DFT results

Rb2YScTe4 in No. 10 / DFT-HSE06 / computed direct gap Eg^dir: 1.76 eV / computed E_gap with SO coupling: 1.44 eV / computed lowest direct bandgap including spin-orbit interaction: 1.44 eV
LaMgFeAl2 in No. 123 / DFT-r2SCAN / La 5d partial density of states at the Fermi level per eV per La atom: 0.59 / La 4f partial density of states at the Fermi level per eV per La atom: 0.076 / Fe 3d partial density of states at the Fermi level per eV per Fe atom: 0.45 / Al 3p partial density of states at the Fermi level per eV per Al atom: 0.11